MoSeTe in P3m1 | r2SCAN meta-GGA | computed band gap Eg: 0.0 eV
NiCl₃ in R3̄c | PBEsol+SOC | maximum site-projected spin moment: 0.472 Bohr magnetons | maximum absolute site-resolved orbital moment m_orb: 0.041 Bohr magnetons